At the r2SCAN level, GaPd$_5$Mn (P4/mmm) shows a number of 3d electrons per manganese atom in filled states of 5.4, a mean energy of the filled manganese 3d states measured from the Fermi level of -2.94 eV, a number of 4d electrons per palladium atom in filled states of 9.4, a mean energy of the filled palladium 4d states measured from the Fermi level of -2.53 eV, a number of 4s electrons per gallium atom in filled states of 1.2 and a mean energy of the filled gallium 4s states measured from the Fermi level of -6.90 eV.